First-principles data

We ran EAM (force field) on Fe2Co2Ni (Imm2, #44) (remark: doubtful: the cell and its end members may not have kept one structure) and found that its energy of mixing from Fe2Ni3 and Fe2Co3 in the Immm structure is 17.99 meV/atom.